Simulation summary

At the r2SCAN+rVV10 level, the (1-10) surface of O7P4Se (space group P-1) shows a surface energy γ of 0.1 J/m^2.
At the r2SCAN level, La5Sn3 (space group P63/mcm) shows a shear modulus G of 26 GPa and an E of 67 GPa.